Calculated properties

| Formula | Symmetry | Case | Method | Remark | Result | expt. |
|---|---|---|---|---|---|---|
| indium zirconium chloride (In2ZrCl6) | P-31m, No. 162 | - | vdW-DF-cx | - | formation enthalpy -1.75 eV/atom | - |
| SnAl4Sb2Se | I-42m, No. 121 | with the lattice vectors of Ga4SnSb2Se | PBEsol | - | hole effective mass (harmonic mean over directions) 0.232 m₀; Hill shear modulus 26.80 GPa; isotropic Young's modulus in the Voigt–Reuss–Hill (VRH) scheme 69.24 GPa; elastic tensor component C11 79.38 GPa; elastic tensor component C12 44.61 GPa | - |
| WIr | Cmmm | - | PBEsol | - | computed band-gap energy 0.00 eV | - |
| xenon (Xe) | Im-3m, No. 229 | - | r²SCAN+D4 | - | median of the optical transition energies 10.84 eV | - |
| ScIr2Cd | Fm-3m | - | PET-MAD-S 1.6 (machine-learned potential) | - | average volume per atom 16.5 Å³/atom | - |
| CH7P7O4 | Pc | at 4.5 GPa | HSE06+D3(BJ) | - | computed band-gap energy 1.75 eV | - |
| Hf2Ti2MoIr3 | I-4m2 | - | vdW-DF-cx | doubtful: the average over energy may be far from the value at the Fermi level itself, and can even change the other way | average DOS within approximately ±0.2 eV of the Fermi level 0.496 states/eV per atom | - |
| H3Se2 | P1, No. 1 | pressurized to 3 GPa | HSE06+D3 | - | lattice parameter a 3.957 Å; length of lattice vector b 5.308 Å; c-axis lattice parameter 7.174 Å; mass per unit volume 3.698 g/cc; average nearest-neighbor distance ⟨dNN⟩ 1.477 Å; smallest first-neighbour distance of selenium 1.465 Å | - |
| intermetallic Nb5CuAl4 | P4/mmm, No. 123 | +1.6% (110) biaxial strain, out-of-plane dimension fixed | r2SCAN | - | average DOS within approximately ±0.2 eV of the Fermi level 0.573 states/eV per atom; strain-induced change in total energy 7.771 meV per atom; mean in-plane normal stress in the tension-positive convention 4.755 GPa | - |
| L21 GaCo2Fe | - | - | PBEsol+DMFT | - | highest long-lived on-site d-electron moment in the paramagnetic (PM) phase 2.601 Bohr magnetons; max. d-shell μ_inst 2.802 Bohr magnetons | - |
| niobium metal (Nb) | - | -0.8% biaxial strain parallel to (110) | HSE06 | - | computed band-gap energy 0.00 eV | unstrained Nb (Im-3m): band gap = 0 eV (a metal, no gap) |
| Tl2SeCl4Br2 | I4/mmm, No. 139 | -1.5% biaxial strain parallel to (001) | PET-OMat-S (machine-learned potential) | - | strain-induced change in total energy 0.923 meV per atom; mean in-plane normal stress in the tension-positive convention -0.335 GPa | - |
| HgCa2O2I2 | C2/m, No. 12 | - | HSE06 | - | computed Eg (direct) 3.702 eV | - |
| AuY4AsSe2 | Imma, No. 74 | - | r2SCAN | - | mass per unit volume 6.569 g/cc; average nearest-neighbor distance ⟨dNN⟩ 2.896 Å; lattice parameter a 8.253 Å; length of lattice vector b 11.65 Å; c-axis lattice parameter 8.258 Å | - |
| intermetallic Co2NiAl2 | R3m, No. 160 | - | PET-OMat-S (machine-learned potential) | - | average volume per atom 11.8 Å³/atom | - |
| rubidium copper germanide (RbCuGe2) | P4_2/mmc, No. 131 | - | AM05 | - | lowest Γ-point phonon frequency excluding acoustic modes (imaginary reported as negative) -64.64 1/cm | - |